Computed values

Q: What does DFT (PBEsol) give for Sc2HfB6 (space group P6/mmm)?
A: The energy of formation is -0.97 eV/atom.

Task: estimate the rVV10 result for monoclinic MnAsS4 (space group #12).
Answer: energy of formation -0.42 eV/atom

Q: What does PET-OMat-S (machine-learned potential) give for tetragonal RuRhNi2 (space group #119)?
A: The energy of formation is 0.04 eV/atom.

Task: estimate the rVV10 result for MgGaAs (space group C2).
Answer: energy of formation -0.32 eV/atom

Task: estimate the OFR2 result for tetragonal In3NSb2 (space group #119) (remark: doubtful: it includes the strain energy of another functional's geometry).
Answer: energy of formation 0.10 eV/atom

Task: estimate the DFT (PBEsol) result for monoclinic Y2Cu2Ga (space group #15).
Answer: energy of formation -0.41 eV/atom

Q: What does r2SCAN meta-GGA give for monoclinic MgLu3Rh3ZnCu (space group #6)?
A: The energy of formation is -0.67 eV/atom.

Task: estimate the r2SCAN meta-GGA result for HfTa2NbN4 (space group P3m1).
Answer: energy of formation -1.40 eV/atom